DFT results

- Pd2RhTe6 in P-31m: r2SCAN+rVV10 states at the Fermi level 0.32 per eV per atom
- Na2Cu2Te3 in C2/m: r2SCAN+rVV10 states at the Fermi level 0.36 per eV per atom